Simulation summary

compound  space group  theory  remark  bulk modulus [GPa]
MgIn8  I4/mmm  DFT (PBEsol)  -  44
GaIn$_3$Sb$_4$  P$\bar{4}$m2, No. 115  vdW-DF2  -  29
S$_3$SnSr$_2$  C2/c, No. 15  DFT (PBEsol)  -  51
FeIn2  Fmmm  DFT (r2SCAN)  not the ground state  61
In3AlN3Sb  P3m1  PET-OMat-S (machine-learned potential)  -  81
Nb$_2$Ni  I4/mcm, No. 140  HSE12  -  214
PSe$_2$TiZr  P2/m, No. 10  rVV10  -  52
Al$_3$CuP$_2$S$_2$  P$\bar{4}$m2, No. 115  DFT (PBEsol)  -  89
Se$_3$TeZr$_2$  P3m1, No. 156  rVV10  -  33
Ag$_2$CaS$_4$Si  I$\bar{4}$2m, No. 121  DFT (PBEsol)  -  58
In$_2$SSe$_5$  P1, No. 1  HSE06+D3(BJ)  -  25
BS$_3$Sc$_4$  Cmmm, No. 65  hybrid DFT (HSE06)  -  105
Au$_4$Mg$_2$S$_3$Se$_5$  P1, No. 1  PET-OMat-S (machine-learned potential)  -  51
AgHfZr  P4/nmm, No. 129  DFT (PBEsol)  -  109
Br$_2$NaRb  R$\bar{3}$m, No. 166  BEEF-vdW  -  15
ZnCd2Ge3As6  C2  PET-MAD-S 1.6 (machine-learned potential)  -  62